DFT results

According to GGA-PBEsol, Zn<sub>2</sub>CdMgSe<sub>2</sub>S<sub>2</sub> (Cm) has a V/N of 23 Å^3/atom.